crystal & symmetry & system & theory & remark & result \\
\hline
zinc-blende gallium arsenide & F-43m, cubic & nitrogen–hydrogen defect pair (N$_{\mathrm{As}}$–H$_{\mathrm{i}}$), spin-polarized, total moment 1 μB at charge state 0 and 0 μB at charge state -1, not the lowest-energy structure but a metastable one at charge state 0 & DD-r²SCAN & - & mass-weighted displacement ΔQ between the charge states (0/-1) 11.50 amu^½ Å; largest displacement of an atom between the charge states (0/-1) 1.18 Å \\
CH3 adsorbed on Si-terminated PtSi(011) (axes b < a < c) precovered with 17.7 Pt per nm² & - & 1.58 nm² cell & r²SCAN+rVV10//rev-vdW-DF2 & the same calculation in rev-vdW-DF2 missed its lab check on clean surfaces & adsorption energy (negative if bound) -2.08 eV; change in adsorption energy from the clean surface (positive if weaker) 1.00 eV \\